Simulation summary

Calculations on LiBaAs (space group P6₃/mmc, hexagonal) with hybrid DFT (HSE06) yield a theoretical VBM–CBM gap of 1.55 eV. With PBE+U, we obtain for KBaMo₂O₆ (space group F-43m, cubic) a theoretical VBM–CBM gap of 0.75 eV.